Computed values

When ordered VW0.5Mo0.5S4 (Imm2, No. 44) is calculated with rev-vdW-DF2, the E_form is -1.0 eV per atom.
When ordered Mg2PdGa0.5Al0.5 (P-6m2, No. 187) is calculated with r2SCAN, the E_form is -0.5 eV per atom.
We ran TM on MoWIr4Si2 (P4/mmm) (remark: doubtful: it includes the strain energy of another functional's geometry) and found that its E_form is -0.5 eV per atom.
When LaIr3Ni2 (P6/mmm, No. 191) is calculated with PBEsol, the E_form is -0.4 eV per atom.
We ran WC on WPt5 (P4/mmm, No. 123) (remark: doubtful: it includes the strain energy of another functional's geometry) and found that its E_form is -0.2 eV per atom.
We ran r2SCAN on Hf5Ga2B3 (R-3m, No. 166) and found that its E_form is -0.5 eV per atom.
When MnFe3PtNi (Pmm2, No. 25) is calculated with PBEsol (remark: doubtful), the E_form is -0.1 eV per atom.
We ran SevenNet-0 (machine-learned potential) on silver bifluoride (P63/mmc, No. 194) and found that its E_form is -1.3 eV per atom.
When SrPdSb2O6 (R3, No. 146) is calculated with r2SCAN, the E_form is -1.4 eV per atom.
We ran r2SCAN+rVV10 on Ge3S4Te2 (P-3m1, No. 164) and found that its E_form is -0.1 eV per atom.
When Ir3RuTe8 (R-3, No. 148) is calculated with PBEsol, the E_form is -0.3 eV per atom.
When Y3ScGa4 (Im-3m, No. 229) is calculated with r2SCAN-L (remark: doubtful: it includes the strain energy of another functional's geometry), the E_form is -0.6 eV per atom.
We ran r2SCAN+rVV10 on cobalt niobate (P42/mnm, No. 136) and found that its E_form is -2.6 eV per atom.
Experiment gives Cu3AsSe4 (I-42m) a formation enthalpy of -157.2 kJ/mol (298 K, EMF). When Cu3AsSe4 (P-43m, No. 215) is calculated with LDA (remark: doubtful: it includes the strain energy of another functional's geometry), the E_form is -0.1 eV per atom.
We ran LDA on ordered Zr0.25Hf0.75N (Cmmm, No. 65) (remark: doubtful: it includes the strain energy of another functional's geometry) and found that its E_form is -2.2 eV per atom.
When Zr3TaAl2C2 (P-3m1, No. 164) is calculated with r2SCAN (remark: doubtful: it includes the strain energy of another functional's geometry), the E_form is -0.7 eV per atom.